At the PBEsol level, CaMgAl (Imma) shows a longitudinal speed of sound in a polycrystal of 6.258 km/s, a transverse speed of sound in a polycrystal of 3.774 km/s and an elastic Debye temperature of 431.7 K.